First-principles data

Ni2SiO4 in Fd-3m / r2SCAN+U / lowest optical vibration at Γ 169 cm⁻¹
CaTe (calcium monotelluride) in F4̄3m, #216 / r2SCAN+rVV10 / lowest optical vibration at Γ 182 cm⁻¹ / highest vibration at Γ, with the longitudinal shift 224 cm⁻¹ / mean frequency of the polar vibrations 182 cm⁻¹